CuSiO3 (Pmma), vanadium atom occupying a Cu lattice site, x_V = 12.5% by HLE17 (remark: not the ground state; doubtful) → net spin moment of the cell 0.056 μB, largest spin moment on one atom 1.926 μB
CsKIn2I4 (P2/m), neutral I vacancy (next to 1 Cs, 3 In and 2 K), 32-atom cell by GGA-PBEsol → net spin moment of the cell 1 μB, largest spin moment on one atom 0.144 μB